First-principles data

When Ag₂LaLiP₂ (P3̄m1) is calculated with r2SCAN, the CBM effective mass is 0.21 m0.
When AlSc₂LaO₆ (R3) is calculated with PBEsol, the lattice parameter along the a axis is 5.420 angstrom, the unit-cell parameter c is 13.43 angstrom, the mass density is 5.127 g/cm3, the mean distance to the closest neighbouring atom is 1.996 angstrom and the average distance from Sc to its 6 nearest neighbors is 2.122 angstrom.
When TaHf₃N₄ (Pmm2) is calculated with HSE06, the density of states within about 0.4 eV of the Fermi energy is 0.268 states/eV per atom.
When a sheet of Hf5S6Se4 (C2/m) (2 layers) is calculated with r2SCAN+D3(BJ) (remark: doubtful), the CBM effective mass is 0.46 m0.